VZnO2 [R-3m, #166] | r2SCAN | mass density: 6.27 g/cm^3 | formation energy with respect to competing phases: 246 meV/atom | atomization energy per atom: 4.81 eV per atom